DFT results

r²SCAN run on phosphorus at the Σ5 (210)[001] symmetric tilt grain boundary in bcc molybdenum, one solute atom per 0.89 nm² (remark: not checked against measurements) finished: segregation energy to the free surface, referenced to a substitutional solute in bulk Mo, most favourable site on either fracture surface (negative favours segregation) = -3.39 eV